Calculated properties

compound & system & method & remark & Maxwellian electron-impact ionization rate coefficient at Te = 2 eV [m³/s] & Maxwellian electron-impact ionization rate coefficient at Te = 3 eV [m³/s] & Maxwellian electron-impact ionization rate coefficient at Te = 5 eV [m³/s] & Maxwellian electron-impact ionization rate coefficient at Te = 10 eV [m³/s] \\
\hline
gaseous BrF2 & name: bromine difluoride & binary-encounter-Bethe (BEB) theory on G0W0 levels//ωB97X-D3(BJ) & not checked against measurements & 4.3e-17 & 5.2e-16 & 4.7e-15 & 3.1e-14 \\